Simulation summary

## Sr4TeS3 [Pm-3m]
PET-OMat-S+D3(BJ) (machine-learned potential) results
enthalpy of formation: -2.1 eV atom⁻¹

## Zr3In2Al [P4/mmm]
AM05 results
enthalpy of formation: -0.4 eV atom⁻¹

## PtN₂O₂ [R-3m, no. 166]
SevenNet-l3i5+D3(BJ) (machine-learned potential) results
enthalpy of formation: -0.2 eV atom⁻¹

## Y₂GeSi₂ [Immm, no. 71]
vdW-DF3-opt1 results
enthalpy of formation: -0.8 eV atom⁻¹

## KLi2AsS4 [I-42m]
SevenNet-0 (machine-learned potential) results
enthalpy of formation: -0.8 eV atom⁻¹

## Ba2SrCaTa2O9 [P-3m1]
PBEsol results
enthalpy of formation: -3.1 eV atom⁻¹

## AgNi4Sn [F-43m]
rMS-RPBEl results
enthalpy of formation: 0.0 eV atom⁻¹

## Mg₂ZnCu₃ [R-3m, no. 166]
LDA results
enthalpy of formation: -0.2 eV atom⁻¹

## TiTaC₂ [P4mm, no. 99]
PBEsol results
enthalpy of formation: -0.9 eV atom⁻¹

## MgZrPdZn [F-43m, no. 216]
HSE06 results
remark: doubtful: it includes the strain energy of another functional's geometry
enthalpy of formation: -0.6 eV atom⁻¹

## Hf₂TiSnS₄Se₄ [C2/m, no. 12]
rVV10 results
remark: doubtful: it relaxed to a cell whose proportions differ from the given one's by over 8%
enthalpy of formation: -1.1 eV atom⁻¹

## Au2Ag3In [P-6m2]
r2SCAN+SOC results
remark: doubtful: it includes the strain energy of another functional's geometry
enthalpy of formation: 0.0 eV atom⁻¹

## Ti₂PtPdCu₂Al₂ [P-4m2, no. 115]
LDA results
remark: doubtful: it includes the strain energy of another functional's geometry
enthalpy of formation: -0.7 eV atom⁻¹

## CdPSeO₂ [C2/m, no. 12]
rVV10 results
enthalpy of formation: -1.2 eV atom⁻¹

## TmZn₂ [Imma, no. 74]
PBEsol results
enthalpy of formation: -0.3 eV atom⁻¹

## Li2ZnCl4 [P-42m]
PET-OMAD-S+D3(BJ) (machine-learned potential) results
enthalpy of formation: -1.6 eV atom⁻¹

## La₂MnZnN [P4/mmm, no. 123]
PBEsol results
enthalpy of formation: -0.6 eV atom⁻¹

## Cd5HgTe6 [P31m]
LDA results
remark: doubtful: it includes the strain energy of another functional's geometry
enthalpy of formation: -0.3 eV atom⁻¹

## Ag3Co3SeS5 [Cm]
r2SCAN results
enthalpy of formation: -0.4 eV atom⁻¹

## Sc₂HfInC [P4/mmm, no. 123]
HSE06 results
enthalpy of formation: -0.7 eV atom⁻¹

## BaSrSe₂O₆ [R-3, no. 148]
HSE06 results
enthalpy of formation: -1.9 eV atom⁻¹

## HfIrPdIn [F-43m, no. 216]
AM05 results
enthalpy of formation: -0.7 eV atom⁻¹

## Ti₂HgI₃Br [Cm, no. 8]
r2SCAN results
enthalpy of formation: -0.9 eV atom⁻¹

## Cu₂In [R3m, no. 160]
r2SCAN results
enthalpy of formation: 0.2 eV atom⁻¹
observed: Cu2In (η, P63/mmc): formation enthalpy = -24 kJ/mol

## BaSnN [P42/mmc]
PBEsol results
enthalpy of formation: -0.3 eV atom⁻¹

## ZrNb3C4 [Pm-3m]
LDA results
enthalpy of formation: -0.7 eV atom⁻¹

## Ag₂CoSnS₄ [I-42m, no. 121]
LDA results
remark: not the ground state; doubtful: it includes the strain energy of another functional's geometry
enthalpy of formation: -0.2 eV atom⁻¹

## LiAlS₂ [I-42d, no. 122]
r2SCAN+rVV10 results
enthalpy of formation: -1.5 eV atom⁻¹

## ScCu₂In₃ [P6/mmm, no. 191]
PBEsol results
enthalpy of formation: 0.0 eV atom⁻¹

## Rb₃Sc₂AlSb₃H₃ [R3, no. 146]
PET-OMat-S (machine-learned potential) results
enthalpy of formation: -0.4 eV atom⁻¹

## TlAlMo₂O₈ [P-3m1, no. 164]
vdW-DF2 results
enthalpy of formation: -2.5 eV atom⁻¹

## Ca₂MgTe₃ [Cc, no. 9]
MACE-MPA-0 (machine-learned potential) results
enthalpy of formation: -1.2 eV atom⁻¹